Calculated properties

Calculations on interstitial C in β-Ga$_2$O$_3$ (charge +1, spin 1/2, about C1 symmetry, nucleus: Ga with 3 O at 1.82 to 1.86 Å and 1 C at 1.89 Å, 1.89 Å from the atom with the most spin) with DD-PBE0 on HSE06 geometries (remark: this charge is never the stable one; the isotropic part lacks core polarization) yield a gallium-69 contact hyperfine constant of -107 MHz and a ⁶⁹Ga anisotropic hyperfine parameter b (A∥ = a + 2b) of 12.2 MHz.
With DD-PBE0 on HSE06 geometries, we obtain for Sc on Ga's site next to a vacancy of Ga in wurtzite GaN (P63mc) (charge -2, spin 1/2, about C1 symmetry, nucleus: Ga with 4 N at 1.92 to 1.95 Å, 1.93 Å from the atom with the most spin) (remark: the isotropic part lacks core polarization) a gallium-69 contact hyperfine constant of -92.4 MHz and a ⁶⁹Ga anisotropic hyperfine parameter b (A∥ = a + 2b) of 3.16 MHz.